Simulation summary

GGA-PBEsol gives NiCo2Ge2 (space group P4/mbm) (at 20 GPa) a calculated band gap E_g of 0.0 eV.
mTASK predicts that AlGaS2Se (space group Cmc21) (+0.8% biaxial strain in the (010) plane) has a reciprocal of the direction-averaged inverse hole effective mass of 0.988 m_e.